Q: What does DFT (r2SCAN) give for the (010) surface plane of Mg2Au3Cu [Cmmm] (thickness t = 6.7 Å)?
A: The work function is 4.30 eV.

Q: What does DFT (PBEsol) give for Mn3Co8Si5 [Pm-3m] (remark: doubtful: the average over energy may be far from the value at the Fermi level itself, and can even change the other way)?
A: The density of states within about 0.4 eV of the Fermi level is 0.416 states/eV per atom and the spin polarisation near the Fermi level is 14.85 %.

Task: estimate the hybrid DFT (HSE06) result for RbNaPb2SbAs [Cm].
Answer: hole mass (harmonic mean over directions) 0.397 m_e and energy of mixing from RbNaPb2As2 and RbNaPb2Sb2 in the P3m1 structure 7.697 meV/atom

Q: What does r2SCAN+rVV10 give for the neutral point defect Va_Ni (next to 1 Co, 7 Cu and 4 Ni) in CoNi2Cu5 [Pm] (pure-element reservoirs, 32-atom supercell) (remark: doubtful: it includes the strain energy of another functional's geometry)?
A: The formation energy is 1.43 eV.

Task: estimate the DFT (r2SCAN) result for the point defect B_C (site 1 of 2) in beta-diniobium carbide (4.17% B doping).
Answer: lattice constant a 5.438 Å, lattice constant c 4.954 Å, mean distance from the doped site to its 6 nearest neighbours 2.253 Å and change in volume per atom 0.358 %

Task: estimate the DFT (PBEsol) result for ZrRhCuIn [F-43m].
Answer: density of states within about 0.2 eV of the Fermi level 0.716 states/eV per atom, mean Fermi velocity 3.511 10⁵ m/s, shear modulus (Hill average) 42.64 GPa, Young's modulus (Hill average) 117.3 GPa, elastic constant C11 187.2 GPa and elastic constant C12 142.2 GPa

Q: What does hybrid DFT (HSE06) give for MgMo3S4 [P-1]?
A: The calculated widest gap near the Fermi level is 1.886 eV and the calculated gap between filled and empty levels is 1.886 eV.

Task: estimate the r2SCAN+D3(BJ) result for the point defect Ag_Hg (site 2 of 5) in Hg5ZnS6 [P3m1] (1/20 substitution).
Answer: substitution energy 0.74 eV

Q: What does optB88-vdW give for the (110) surface plane of TiNb2Mo [Fm-3m] (thickness t = 9.1 Å) (remark: doubtful: it includes the strain energy of another functional's geometry)?
A: The surface energy is 2.25 J/m2.

Task: estimate the DFT (PBEsol) result for the (101) surface plane of In2AlTe4 [I-42m] (thickness t = 5.7 Å).
Answer: work function 3.88 eV

Task: estimate the HSEsol+SOC result for the (100) surface of Ta4Ga2N [Pbam] (10.8 Å film) (remark: doubtful: it includes the strain energy of another functional's geometry).
Answer: surface energy 3.01 J/m2

Task: estimate the rVV10 result for a neutral Sn-on-Hf antisite (site 1 of 2) in Hf2TaSnS8 [P3m1] (48-atom cell, from the pure elements).
Answer: formation energy 4.11 eV

Q: What does DFT-LDA give for RuIr3 [P4/mmm]?
A: The density of states within about 0.4 eV of the Fermi level is 0.923 states/eV per atom.

Q: What does mBEEF give for BaInGa2Ge [C2] (remark: doubtful: it includes the strain energy of another functional's geometry)?
A: The formation energy is -0.40 eV/atom.

Q: What does DFT (r2SCAN) give for SrAs2S6 [P-31m]?
A: The volume is 23.6 Å³/atom.

Task: estimate the DFT (r2SCAN) result for In substituting for Au in BaMg2AuSi [I4mm] (1 in 5).
Answer: lattice constant a 4.602 Å, lattice constant c 11.77 Å, mean distance from the doped site to its 5 nearest neighbours 2.899 Å and change in volume per atom 1.799 %